When Si4C2SnGe (Pm) (superlattice with a 2 + 2 repeat) is calculated with PBE, the average nearest-neighbor distance around Ge (CN = 3) is 2.112 Å and the average nearest-neighbor distance around Sn (CN = 3) is 2.220 Å.